DFT results

At the PBE level, Cd at the In position (site 3 of 3) in ordered In0.5Ga0.5P (P3m1) (substitution level 1/9) shows an a of 4.048 Å, a length of lattice vector c of 19.96 Å, an avg. dopant–NN distance (4 neighbors) of 2.534 Å and a volume change per atom of -0.331 %.